Computed values

With r2SCAN, we obtain for interstitial C near the nitrided SiO2/4H-SiC(11-20) interface (0.9 Å deep in the 4H-SiC at interface 2, +2 charge state bonded to 1 C + 2 Si, -2 charge state bonded to 4 Si) (remark: one site in one model; the defect moves or rebonds away from this site; its depth differs with its charge; the same calculation in HSE06 missed its lab check) an effective correlation energy U for defect charge q = +1 of 1.36 eV.
With HISS, we obtain for H_i near the Al2O3/In0.5Ga0.5As(110) interface (8.0 Å into the In0.5Ga0.5As from interface 2, the lower (110) face of In0.5Ga0.5As against Al2O3, bonded to 1 As at charge +1, bonded to 1 Ga at charge -1) (remark: one site in one model; its depth differs with its charge; the same calculation in HSE06 missed its lab check) an effective correlation energy U for defect charge q = 0 of -0.99 eV.
Calculations on interstitial C atom in the vicinity of the a-Al2O3/a-InGaZn4O7 interface (d = 1.8 Å into a-InGaZn4O7 (interface 1), coordination 3 O for charge +4 and 1 O + 2 Zn for charge 0) with HSE06 (remark: one site in one model; a lower electronic state wasn't relaxed; not converged with the cell's size; its depth differs with its charge; this method missed its lab check) yield an effective correlation energy U for defect charge q = +1 of -1.20 eV.
With HSE06, we obtain for a near-interface fluorine interstitial in SiO2/Si(001) model 2 (depth 1.3 Å in Si (interface 1), bonded to 2 Si in charge state +1 and to 1 Si in charge state -1) (remark: one site in one model; includes a wider rearrangement of the stack; its rebonding leaves an atom further out short of a bond; the defect moves or rebonds away from this site; its depth differs with its charge; this method missed its lab check) an effective correlation energy U for defect charge q = 0 of -0.24 eV.
Calculations on interstitial N atom in the vicinity of the a-SiO2/a-InGaZnO4 interface (1.8 Å into the amorphous InGaZnO4 from interface 2, bonded to 1 Ga + 2 O at charge +3, bonded to 1 In + 1 O + 1 Si + 1 Zn at charge -1) with TASK (remark: one site in one model; includes a wider rearrangement of the stack; its depth differs with its charge; the same calculation in HSE06 missed its lab check) yield an effective correlation energy U for defect charge q = 0 of 1.12 eV.
Calculations on Ga replacing Hf near the interface of an amorphous HfO2 layer on amorphous In3GaZn2O8 (5.8 Å from interface 1 in a-HfO2, coordinated by 6 O) with r2SCAN (remark: one site in one model; involves a charge at which the stack's own anions bond to each other; the same calculation in HSE06 missed its lab check) yield an effective correlation energy U for defect charge q = 0 of -0.65 eV.
Calculations on the O interstitial near the amorphous Al2O3/bixbyite In2O3(001) interface (site 2.7 Å deep on the a-Al2O3 side of interface 2, coordination 1 Al + 1 In + 1 O for q = +2, 2 Al + 2 In for q = -2) with TASK (remark: one site in one model; not converged with the cell's size; its depth differs with its charge; the same calculation in HSE06 missed its lab check) yield an effective correlation energy U for defect charge q = +1 of -0.36 eV.